addition reaction WOCl<sub>4</sub> + SiH<sub>2</sub>Cl<sub>2</sub> → W(SiH<sub>2</sub>ClO)Cl<sub>5</sub> in the gas phase by PW6B95-D3(BJ)//ωB97X-D3(BJ) (remark: not checked against measurements) → H(TS) − H(separated reactants) at 298 K on the singlet (S = 0) surface 74.5 kJ mol⁻¹
amorphous In-Ga-Zn oxide (In:Ga:Zn = 5:1:3), In atom (bonded to 6 O; to 5 O without the defect; 2.63 Å from the defect) at interstitial H (charge -1; as a hydroxyl; nearest metals Zn at 2.4 Å, In at 2.6 Å, In at 2.7 Å, In at 2.7 Å and In at 2.8 Å) by DFT-r2SCAN (remark: not checked against measurements; a learned potential made the glass; it may ionize in a larger cell; metals trap two of the electrons, and in HSE06 such forms are almost never as stable as charge +1; without the cell's charged background, about 0.2 eV higher per unit of positive charge; with the core hole its sign may differ) → initial-state In 1s core-level binding energy shift relative to the In average in the defect-free film -0.24 eV, In 1s binding energy shift without final-state effects, relative to the same atom in the absence of the defect -0.39 eV
the reaction CH3CH2CH* → CH3CH2C* + H* on Si-terminated ZrSi2(021) (axes c < a < b) by rev-vdW-DF2 (remark: not checked against measurements) → ΔE of reaction with adsorbates at infinite separation -0.31 eV
InAs in No. 216, anti-phase boundary on the (110) plane, with in-plane displacement from the ideal configuration, normal strain ε<sub>⊥</sub> = +3%, including work against constant σ<sub>⊥</sub>, fault repeat distance 31 Å by HSE06 on r2SCAN geometries (remark: not checked against measurements; the cell has little or no gap) → calculated band gap of the unfaulted crystal 0.127 eV
aqueous [Zr(HPO4)(H2PO4)(OH)(H2O)4], pentagonal bipyramidal, singlet, ligand bound by 2 phosphoryl O, protonated at phosphoryl O ×3; ligand, in any protonation state: phosphate by B3LYP-D4/C-PCM with no outer waters → highest harmonic vibrational frequency 3865 1/cm
free-standing (101) slab of polar orthorhombic (Pca21) ZrO<sub>2</sub> with 10 cation layers, without surface passivation, polar axis along [001], surfaces designated by the film's polarization as cut by LDA on r2SCAN+rVV10 geometries (remark: not checked against measurements; the film left that phase as it relaxed, and what it became depends on the search) → surface excess energy per unit area relative to the parent crystal, averaged over both sides 1.735 J/m^2, excess energy over the monoclinic bulk crystal (space group P21/c) 441.6 meV per cation, E<sub>vac</sub>(P+ face) − E<sub>vac</sub>(P− face) -0.01 eV
amorphous mixed oxide of indium, gallium and zinc in the atomic proportions 10:1:1, O atom (bonded to 3 In and 1 Zn at 1.99 to 2.28 Å) (the higher in coupling of 2 such), non-defective cell, melt-quench realization 2 by r2SCAN with semicore states (remark: such values missed their lab check; a learned potential made the glass) → electric quadrupole coupling constant C_Q of the O-17 nucleus 2.47 MHz
Ir in No. 225, isolated 0.44 nm thick (111) slab, 2-layer slab by DFT-r2SCAN (remark: not checked against measurements) → per-atom excess energy E<sub>exc</sub> vs. bulk (0 K) 1.013 eV per atom, excess energy normalized by the nominal surface area at 0 K 2.52 J/m^2
(Sc, Nb) co-doped monoclinic ZrO<sub>2</sub> (P21/c) with 12.5% Sc and 12.5% Nb on the cation sites, fully relaxed Zr<sub>24</sub>Sc<sub>4</sub>Nb<sub>4</sub>O<sub>64</sub> supercell, one special quasi-random structure by DFT-HSE06 → average low-frequency dielectric constant at constant strain 20.5, lowest principal static dielectric constant at constant strain 16.8, middle eigenvalue of the static dielectric tensor at fixed strain 21.4, largest principal low-frequency dielectric constant, clamped (fixed strain) 23.4
pristine ruthenium (0001) substrate, C atom (bonded to 3 H and F) of intact adsorbed CH3F, adsorbed at an areal density of 0.99/nm² by r2SCAN+rVV10 → bond distance R(C–H) 1.09 angstrom, bond distance R(C–F) 1.42 angstrom, height above the topmost non-hydrogen atom of the adsorbate-free surface 3.2 angstrom
single Sb atom on freestanding monolayer 1H-MoSe<sub>2</sub> with one Mo and three adjacent Se atoms removed from the upper face by r2SCAN+rVV10 (remark: not checked against measurements; leaving the opening costs more) → crossing barrier from the upper face to the lower face, with the landed adatom as initial state 0.96 eV, bottom-to-top penetration barrier (E<sub>b</sub>) from the as-landed adsorbed state 0.88 eV
Si dangling bond back-bonded to two Si and one O near the interface of the HfO<sub>2</sub>/SiO<sub>2</sub>/Si(001) stack, 0.5 Å into the Si from interface 4, the lower (001) face of Si against SiO2, total charge 0, reaction: Si-H → bare Si + H in a nearby bond by RPBE (remark: one path at one site in one model; the bonds that change differ from those named; the same calculation in HSE06 missed its lab check) → forward activation energy 2.56 eV, reverse reaction barrier 0.76 eV, ΔE<sub>rxn</sub> 1.80 eV
amorphous In-Ga-Zn oxide (In:Ga:Zn = 1:3:6), metal with a share of the trapped electrons at an O vacancy (charge 0) by HSE06 ΔSCF on r2SCAN geometries (remark: not checked against measurements; a learned potential made the glass; some sites include a lasting rearrangement of the glass) → Zn 2p XPS binding-energy shift from the element's average in the defect-free film (mean over 8 Zn-occupied sites) 0.11 eV, lower end of the range of Zn 2p binding-energy shifts ΔE<sub>b</sub> at 8 Zn sites (zero at the Zn mean of the film without defects) -0.21 eV, Zn 2p core-level binding energy shift relative to the Zn average in the defect-free film (maximum over 8 sites where the atom is Zn) 0.33 eV, site-to-site variation (1σ) in the Zn 2p core-level shift across the 8 sites where the atom in question is Zn 0.21 eV
single Mn atom on S-deficient freestanding monolayer 1H-NbS<sub>2</sub>, one S atom removed from the top surface, adsorbed from below by rev-vdW-DF2 (remark: the same calculation in r2SCAN+rVV10 missed its lab check) → height relative to the layer mid-plane (negative below) -2.11 angstrom
a-InGaZnO<sub>4</sub> cooled at a rate of 3 × 10¹² K/s, O atom (bonded to 3 Ga; 2.48 Å from the defect) at interstitial H (charge -1; as H on metal; nearest metals Zn at 1.6 Å, Ga at 2.0 Å, Zn at 2.2 Å, Zn at 2.8 Å and Ga at 2.9 Å) by DFT-r2SCAN (remark: not checked against measurements; a learned potential made the glass; usually not the lowest form at this charge; without the cell's charged background, about 0.2 eV higher per unit of positive charge; with the core hole its sign may differ) → initial-state O 1s core-level binding energy shift relative to the O average in the defect-free film 0.81 eV, O 1s binding energy shift without final-state effects, relative to the same atom in the absence of the defect -0.19 eV
4H-SiC in No. 186, F-on-C substitution adjacent to the F interstitial (F<sub>C</sub>–F<sub>i</sub>), 4H structure, charge state 0, at the carbon site coordinated by 4 silicon atoms at 1.89 Å by DFT-r2SCAN → ⟨q<sub>Bader</sub>⟩ over 6 C atoms at 3.2 Å from the defect centre -2.76 e, Bader effective charge of an individual Si atom at a distance of 3.6 Å from the defect center 2.72 e
a-Si<sub>3</sub>N<sub>4</sub> with 4.3 NH<sub>2</sub>/nm² and 4.3 NH/nm², reaction NH2* + triazole → C2H2N3* + NH3 (triazole = 1,2,4-triazole), surface cell area 1.16 nm², p = 10 Pa by transition-state theory on r2SCAN+rVV10 (remark: this method missed its lab check on sticking probabilities; a lower path may exist; its edge-sharing tetrahedra may be unusually reactive; one patch of a glass that a learned potential made; the slab has a lower form) → log10 of the net rate per site in s⁻¹ at 150 °C, for this reaction in the absence of competing ones -5.6, log10 of the net rate per site in s⁻¹ at 250 °C, for this reaction in the absence of competing ones -4.6, log10 of the net rate per site in s⁻¹ at 350 °C, for this reaction in the absence of competing ones -3.9, log10 of the net rate per site in s⁻¹ at 450 °C, for this reaction in the absence of competing ones -3.4
O vacancy near the interface of amorphous Al<sub>2</sub>O<sub>3</sub> on cubic bixbyite In<sub>2</sub>O<sub>3</sub>(001), 0.0 Å into the bixbyite In2O3 from interface 1, total charge +1, reaction: H in the O vacancy → the vacancy + H on a nearby anion by DFT-HSE06 (remark: one path at one site in one model; not checked against measurements) → forward activation energy 1.94 eV
Σ21 (111) twist grain boundary in fcc Rh by RPBE (remark: not checked against measurements) → work of separation 3.06 J/m^2
wurtzite ZnO in No. 186, Zn monovacancy (V<sub>Zn</sub>), charge 0, spin 1, about Cs symmetry, nucleus: Zn with 4 O at 1.94 to 2.00 Å, 2.0 Å from the atom with the most spin, mean of 2 alike, the lower in isotropic coupling's size of 2 such by DD-PBE0 on HSE06 geometries (remark: the isotropic part lacks core polarization) → isotropic hyperfine coupling constant of ⁶⁷Zn -8.91 MHz, ⁶⁷Zn anisotropic hyperfine constant b (A∥ = a + 2b) -0.84 MHz
two-atom system of uncharged Al and W in free space, lowest state found, head-on (180° c.m. scattering), c.m. energies by scalar-relativistic LDA (remark: not checked against measurements) → r<sub>min</sub>(E = 300 eV) 0.779 angstrom, r<sub>min</sub>(E = 1000 eV) 0.551 angstrom, r<sub>min</sub>(E = 3000 eV) 0.3833 angstrom
Ga-Zn-O in the amorphous phase (Ga:Zn at. ratio 2:1), Ga atom (neighbours O at 1.83, 1.88 and 1.90 Å; H at 1.84 Å; nearest metal Ga at 2.75 Å; 1.64 Å from the defect) at an O vacancy holding one H (charge 0; as H on metal; the missing O was bonded to 3 Ga; nearest metals Ga at 1.6 Å, Ga at 1.9 Å, Ga at 2.1 Å, Ga at 3.6 Å and Ga at 3.6 Å) by HSE06 on r2SCAN geometries (remark: not checked against measurements; a learned potential made the glass; this method's Ga and In couplings were 30 to 70% too small in two measured radicals; the isotropic part lacks core polarization; this form is never the stable one in HSE06) → isotropic average Tr(A)/3 of the ⁶⁹Ga hyperfine tensor 1031 MHz, principal value of A(⁶⁹Ga) with the smallest magnitude 989 MHz, principal value of A(⁶⁹Ga) with the second-largest magnitude 993 MHz, largest-magnitude principal value of the ⁶⁹Ga hyperfine tensor 1112 MHz
amorphous mixed oxide of indium, gallium and zinc in the atomic proportions 1:3:2, Zn atom (bonded to 4 O at 1.91 to 2.07 Å), non-defective cell, melt-quench realization 7 by HSE06 on r2SCAN geometries (remark: such values missed their lab check; a learned potential made the glass) → ⁶⁷Zn quadrupole coupling constant (C_Q) 24.6 MHz
an isolated pair of neutral Li and W atoms, lowest electronic state found by scalar-relativistic r2SCAN → energy of the highest occupied orbital at an internuclear distance of 0.125 Å -5.23 eV, energy of the highest occupied orbital at an internuclear distance of 0.15 Å -5.18 eV, energy of the highest occupied orbital at an internuclear distance of 0.2 Å -5.16 eV, energy of the highest occupied orbital at an internuclear distance of 0.25 Å -5.20 eV, energy of the highest occupied orbital at an internuclear distance of 0.3 Å -5.19 eV, energy of the highest occupied orbital at an internuclear distance of 0.35 Å -4.88 eV